Computed values

We ran rigid-ion Morse (force field) on BaCaGe2O6 (Fm-3m) and found that its polycrystalline shear modulus in the Voigt-Reuss-Hill approximation is 107.9 GPa, its polycrystalline Young's modulus (Hill) is 274.0 GPa, its elastic stiffness c11 is 280.0 GPa, its elastic stiffness c12 is 158.1 GPa, its elastic stiffness c44 is 158.0 GPa and its νH is 0.270.